{"formula": "Ni vacancy on the Al/Ni-terminated (211) surface of CsCl-type NiAl", "case": "non-reconstructed surface", "xc": "r2SCAN", "remark": "not checked against measurements; a lower path may exist", "Vineyard frequency prefactor, [01-1] crossing hop [THz]": 150, "TS imaginary frequency, magnitude, across [01-1] [THz]": 2.7}
{"formula": "Al3Sc(100) surface Al vacancy (L12, Al/Sc-terminated)", "case": "lowest-energy termination, no surface reconstruction", "xc": "r2SCAN", "remark": "not checked against measurements; uses lower magnetic states in which it wasn't relaxed", "Vineyard prefactor [THz]": 110, "abs(ν_imag) at the saddle point [THz]": 3.6}
{"formula": "vacancy left by a missing Al atom in the Al-terminated (111) surface of C15 Al2Sc", "case": "lowest-energy termination, no surface reconstruction", "xc": "r2SCAN", "remark": "not checked against measurements", "Vineyard prefactor [THz]": 22, "abs(ν_imag) at the saddle point [THz]": 1.9}
{"formula": "the Ti vacancy on Si-terminated C54 TiSi2(111)", "case": "ideal cut, with a the shortest axis and c the longest", "xc": "r2SCAN", "remark": "not checked against measurements; a lower path may exist; uses lower magnetic states in which it wasn't relaxed; another, rearranged cut of this plane is lower", "Vineyard frequency prefactor, [-110] crossing hop [THz]": 29, "TS imaginary frequency, magnitude, across [-110] [THz]": 2.8}
{"formula": "adsorbed silicon atom on the Si-terminated surface of (10-11)-oriented C40 NbSi2", "case": "lowest-energy surface reconstruction found within the (1×1) cell", "xc": "r2SCAN", "remark": "not checked against measurements; this form of the face wouldn't be stable in equilibrium", "Vineyard frequency prefactor, hop along [010] [THz]": 110, "imaginary frequency at the top of the migration barrier along [010], given as a positive number [THz]": 1.8}
{"formula": "the Al adatom on Al/Nb-terminated D022 Al3Nb(112)", "case": "ideal cut", "xc": "r2SCAN", "remark": "not checked against measurements; uses lower magnetic states in which it wasn't relaxed", "Vineyard frequency prefactor, hop along [11-1] [THz]": 6.6, "imaginary frequency at the top of the migration barrier along [11-1], given as a positive number [THz]": 1.8}
{"formula": "the Si vacancy on Ca-terminated CrB-type CaSi(010)", "case": "ideal cut, lowest-energy termination", "xc": "r2SCAN", "remark": "not checked against measurements; uses lower magnetic states in which it wasn't relaxed", "Vineyard frequency prefactor, hop along [001] [THz]": 26, "imaginary frequency at the top of the migration barrier along [001], given as a positive number [THz]": 2.6}
{"formula": "Ta adatom on the Si-terminated (211) surface of CuAl2-type Ta2Si", "case": "lowest-energy surface reconstruction found within the (1×1) cell", "xc": "r2SCAN", "remark": "not checked against measurements; a lower path may exist; may include the magnetism of the slab's underside; uses lower magnetic states in which it wasn't relaxed; this form of the face wouldn't be stable in equilibrium", "Vineyard frequency prefactor, [-111] crossing hop [THz]": 590, "TS imaginary frequency, magnitude, across [-111] [THz]": 2.7}
{"formula": "Rh adatom on the Si-terminated (011) surface of MnP-type RhSi", "case": "lowest-energy termination, no surface reconstruction", "xc": "r2SCAN", "remark": "not checked against measurements; may include the magnetism of the slab's underside; uses lower magnetic states in which it wasn't relaxed", "Vineyard frequency prefactor, hop along [100] [THz]": 3.4, "imaginary frequency at the top of the migration barrier along [100], given as a positive number [THz]": 2.5}
{"formula": "Al adatom on the Ca-terminated C15 Al2Ca(311) surface", "case": "lowest-energy termination, no surface reconstruction", "xc": "r2SCAN", "remark": "not checked against measurements; this ideal face wouldn't be stable in equilibrium", "Vineyard frequency prefactor, hop along [0-11] [THz]": 16, "imaginary frequency at the top of the migration barrier along [0-11], given as a positive number [THz]": 2.5}
{"formula": "the Si vacancy on Si-terminated CsCl-type RuSi(111)", "case": "ideal cut, lowest-energy termination", "xc": "r2SCAN", "remark": "not checked against measurements; this ideal face wouldn't be stable in equilibrium", "Vineyard prefactor [THz]": 210, "abs(ν_imag) at the saddle point [THz]": 2.8}
{"formula": "the Si adatom on Pd/Si-terminated Fe2P-type Pd2Si(0001)", "case": "ideal cut, lowest-energy termination", "xc": "r2SCAN", "remark": "not checked against measurements; the vibrations may not be converged with the k-points; the crystal distorts easily, so it may depend on the cell; may be far off, as the crystal is nearly unstable", "Vineyard prefactor [THz]": 70}